Formula  Symmetry  System  Theory  Result
trigonal Co2Ge2NiRu  P3m1  constrained to the RuCo2NiSi2 lattice  LDA  density of states within about 0.2 eV of the Fermi level 0.860 states/eV per atom; spin polarisation near the Fermi level -10.42 %; largest spin moment on one atom 0.223 μB
HP3-S2Si  -  sheared by +2.4% between the [110] and [001] axes  r²SCAN  energy relative to the unstrained cell 1.459 meV/atom; shear stress 0.872 GPa
monoclinic C7H3F2As  P2_1/m  -  HSE06+D3  calculated band gap 3.06 eV
triclinic ordered Hf0.25Zr0.75O2  P1  -  r²SCAN  volume 11.3 Å³ per atom
cubic CoHfPtZr  F-43m  -  HSE06  elastic constant C44 64.94 GPa; largest spin moment on one atom 1.927 μB; Poisson's ratio (Hill average) 0.335; longitudinal speed of sound in a polycrystal 4.421 km/s; transverse speed of sound in a polycrystal 2.205 km/s; elastic Debye temperature 282.2 K
tetragonal AlNaSe4Si  I-4  -  r²SCAN  hole mass (harmonic mean over directions) 1.263 m_e
cubic CrSn  P2_13  constrained to the CrGe lattice  r²SCAN  net magnetic moment 0.88 μB per atom
Sc3TeS2  P-3m1  -0.75% biaxial strain in the (0001) plane  r2SCAN+D3(BJ)  strain normal to the (0001) plane 0.556 %